Computed values

compound  symmetry  system  method  result
PbAg₂S₂  I4₁/amd, no. 141  -  SevenNet-0 (machine-learned potential)  minimum optical phonon frequency ω_min at the Γ point (imaginary modes negative) -33.60 cm^-1
Li₅AgS₄  C2/m, no. 12  -  HSE06  calculated bandgap energy 0.77 eV
NbV₅  Cmmm, no. 65  -  r2SCAN  electronic density of states near the Fermi level (within about 0.2 eV) 1.607 states/eV per atom
Rh5Co  P-3m1  +0.5% biaxial strain in the (0001) plane  PBEsol  unit-cell parameter a 2.666 Å; c 12.83 Å; ρ 12.05 g/cm^3; average nearest-neighbor distance 2.609 Å; minimum first-shell coordination distance d_min of Rh 2.551 Å; first-shell Rh bond distance (max.) 2.688 Å